* CsYHgBr<sub>6</sub> (P312, #149), pressurized to 1 GPa: HSE calculated E<sub>g</sub> 3.15 eV
* RbIBr<sub>2</sub> (R-3m, #166): r²SCAN average ε<sub>∞</sub> 3.546, directionally averaged long-wavelength refractive index 1.883, Δn (n<sub>e</sub> − n<sub>o</sub>) 0.618